Sr2NbO4 (100) surface in I4/mmm, no. 139, 6.0 Å thick / HSE06 (remark: doubtful: it includes the strain energy of another functional's geometry) / surface formation energy 0.97 J/m2
Pt5Ni (10-10) surface in P-62m, no. 189, 8.1 Å thick / HSE06 (remark: doubtful: it includes the strain energy of another functional's geometry) / surface formation energy 1.74 J/m2
CaRh2GaSi in P4/nmm, (100) surface, 8.2 Å film / r2SCAN+SOC / surface formation energy 1.43 J/m2
Ta3AsP2 in P-6m2, (11-20) surface, 9.9 Å film / r²SCAN / surface formation energy 2.51 J/m2
CaYAgS3 (100) surface in P21/m, no. 11, 7.3 Å thick / r²SCAN / surface formation energy 0.93 J/m2
LiTiSi2O6 clinopyroxene (001) surface in C2/c, no. 15, 7.4 Å thick / HSE06 / surface formation energy 1.88 J/m2
Ru2CuAl3 in P4/nmm, (100) surface, 6.3 Å film / r2SCAN+SOC / surface formation energy 1.96 J/m2
CdSbP (100) surface in C2, no. 5, 6.6 Å thick / r²SCAN / surface formation energy 0.64 J/m2
ZrAg2 (100) surface in I4/mmm, no. 139, 5.3 Å thick / LDA (remark: doubtful: it includes the strain energy of another functional's geometry) / surface formation energy 1.97 J/m2
BaAl2Si2 (101) surface in I4/mmm, no. 139, 4.0 Å thick / HSE06 (remark: doubtful: it includes the strain energy of another functional's geometry) / surface formation energy 0.89 J/m2
SrCaAuZn (010) surface in Amm2, no. 38, 6.5 Å thick / r²SCAN / surface formation energy 0.70 J/m2
IrPd3 (100) surface in I4/mmm, no. 139, 5.8 Å thick / vdW-DF-cx (remark: doubtful: it includes the strain energy of another functional's geometry) / surface formation energy 2.46 J/m2
Ca3Zn2Ga (110) surface in P4/mmm, no. 123, 10.2 Å thick / PBEsol / surface formation energy 0.73 J/m2
InGa2P2Sb (010) surface in Cm, no. 8, 8.2 Å thick / vdW-DF (remark: doubtful: it includes the strain energy of another functional's geometry) / surface formation energy 0.56 J/m2
CaNi4Sn2 (101) surface in I4/mcm, no. 140, 5.4 Å thick / r2SCAN+rVV10+SOC (remark: doubtful: it includes the strain energy of another functional's geometry) / surface formation energy 1.48 J/m2
BaN6 (010) surface in P21/m, no. 11, 6.5 Å thick / HSE06 / surface formation energy 0.30 J/m2
MgCo3Al2 (110) surface in P4/mmm, no. 123, 4.0 Å thick / PBEsol / surface formation energy 1.95 J/m2
SrAg5In (100) surface in I-4m2, no. 119, 7.2 Å thick / vdW-DF-C09 (remark: doubtful: it includes the strain energy of another functional's geometry) / surface formation energy 1.18 J/m2
AgInSn (110) surface in F-43m, no. 216, 11.7 Å thick / GAM (remark: doubtful: it includes the strain energy of another functional's geometry) / surface formation energy 0.29 J/m2
Nb3Ge2 in P4/mbm, (100) surface, 6.8 Å film / HSE03 (remark: doubtful: it includes the strain energy of another functional's geometry) / surface formation energy 2.39 J/m2
SrNiSi2 (10-10) surface in R-3m, no. 166, 6.7 Å thick / HSE06 (remark: doubtful: it includes the strain energy of another functional's geometry) / surface formation energy 1.28 J/m2
L21 HfNi2Al (110) surface, 8.5 Å thick / CHGNet 0.3.0 (machine-learned potential) / surface formation energy 1.09 J/m2
In3Ga2Te3Se2 (100) surface in I4/mmm, no. 139, 4.2 Å thick / PBEsol / surface formation energy 0.23 J/m2
Pb3SSeTe (010) surface in P21/m, no. 11, 8.7 Å thick / WC (remark: doubtful: it includes the strain energy of another functional's geometry) / surface formation energy 0.36 J/m2
BiMnO3 in Pnma, (100) surface, 11.2 Å film / PBEsol / surface formation energy 0.72 J/m2
BaPdAs in P-6m2, (11-20) surface, 10.8 Å film / PBEsol / surface formation energy 0.90 J/m2
Ag2CdGeSe2Te2 (110) surface in Fmm2, no. 42, 9.2 Å thick / PBEsol / surface formation energy 0.37 J/m2
Ru5Co3 (11-20) surface in P3m1, no. 156, 4.0 Å thick / PBEsol / surface formation energy 3.28 J/m2
AuAgIn4 (101) surface in P4/mmm, no. 123, 15.1 Å thick / LDA (remark: doubtful: it includes the strain energy of another functional's geometry) / surface formation energy 0.75 J/m2
CeSi2 (110) surface in I41/amd, no. 141, 7.1 Å thick / BEEF-vdW (remark: doubtful: it includes the strain energy of another functional's geometry) / surface formation energy 1.06 J/m2
K2BF6 (010) surface in Cm, no. 8, 5.2 Å thick / r²SCAN / surface formation energy 0.13 J/m2
ScZr2Co (100) surface in Pnma, no. 62, 9.2 Å thick / r2SCAN+rVV10 (remark: doubtful: it includes the strain energy of another functional's geometry) / surface formation energy 2.04 J/m2